formula; system; method; remark; Bader charge of the reacting O atom at the transition state [e]; Bader charge of the reacting H atom at the transition state [e]; Bader charge of the reacting Mo atom at the transition state [e]; Bader charge of the reacting Cl atom at the transition state [e]
amorphous SiO2 with 4.1 OH/nm²; "reaction O-H* + MoCl5 → O-MoCl4* + HCl at a full inhibitor layer of ethanol (bound by EtOH + OH* → C2H5O* + H2O; 3.4 per nm²), in-plane cell area 1.45 nm²"; r²SCAN+rVV10; "one patch of a glass that a learned potential made; the slab has a lower form"; -1.36; 0.52; 2.18; -0.46